tetragonal La₂Ag₄Zn₃In (P4̄m2) | DFT (r2SCAN) | real part of the dielectric constant at a wavelength of 633 nm -8.7 | imaginary relative permittivity (2nk) at 633 nm 12
monoclinic PuTiI₄ (C2/m) | r2SCAN+U+rVV10 | calculated band gap with SOC 0.00 eV
hexagonal Hf₃C₂P (P6₃/mmc) | DFT (r2SCAN) | calculated band gap with SOC 0.00 eV
tetragonal CoRu₄Ir₄ (I4/mmm) | DFT (r2SCAN) | mean ε2 over 800–2500 nm (interband only, no Drude term) 96
triclinic LiVH₄P₄O₁₄ (P1̄) | hybrid DFT (HSE06) | largest unsigned sphere-projected magnetic moment among vanadium sites 1.54 μ_B
tetragonal VNi₂Ru (I4̄m2) | DFT (r2SCAN) | imaginary part of the interband dielectric function at 3 eV 28 | imaginary part of the interband dielectric function at 5 eV 7.2
hexagonal CaSc₅Al₃ (P6₃/mcm) | DFT (r2SCAN) | absolute value of the nuclear quadrupole coupling constant of aluminum 3.42 MHz | Al NQR frequency ν_NQR (highest line) 0.942 MHz
trigonal SrInIO₆ (P3̄1c) | DFT (r2SCAN) | bandgap (r2SCAN, SOC not included) 3.03 eV
tetragonal K₃PdH₅ (P4/mbm) | DFT (r2SCAN) | minimum palladium–hydrogen bond distance d_min 1.64 Å | minimum potassium–hydrogen bond distance d_min 2.69 Å
monoclinic MnNiSi₂ (P2₁) | DFT (r2SCAN) | mean atomic volume 11.3 Å^3/atom
Mg4Ni (Ibam) | DFT (r2SCAN) | spectral width of the hyperbolic regime 0.00 eV | mean ε2 over 800–2500 nm (interband only, no Drude term) 49
cubic Ba₂FeCmO₆ (Fm3̄m) | r2SCAN+U | reflectance trough wavelength 490 nm | minimum reflectance of the dip 7 %
tetragonal ordered Mg₀.₅Zn₀.₅Mn₂S₄ (I4̄m2) | DFT (r2SCAN) | minimum manganese–sulfur bond distance d_min 2.34 Å | minimum zinc–sulfur bond distance d_min 2.35 Å | minimum magnesium–sulfur bond distance d_min 2.41 Å
Mn2Am2O7 (Fd-3m) | r2SCAN+U | plasma energy 1.41 eV | root mean square (RMS) electron velocity on the Fermi surface 1.44 ×10⁵ m/s | bulk resistivity × electron mean free path 38.4 ×10⁻¹⁶ Ω m² | spin polarization P of the electric current 100 %
hexagonal ordered Ba₀.₅Sr₀.₅Ni₂Ge (P6̄m2) | DFT (r2SCAN) | absolute value of the nuclear quadrupole coupling constant of strontium 66.4 MHz | Sr NQR frequency ν_NQR (highest line) 11.1 MHz | EFG tensor eigenvalue V_zz for Ge 12.5 ×10²¹ V/m² | η of the EFG at Ge 0.00 | absolute value of the nuclear quadrupole coupling constant of germanium 59.2 MHz | Ge NQR frequency ν_NQR (highest line) 9.87 MHz
monoclinic TlCuFeBr₅ (C2/c) | r2SCAN+U+rVV10 | hull distance 65 meV per atom | density 5.16 g/cm^3 | formation energy per atom including spin-orbit coupling -0.635 eV/atom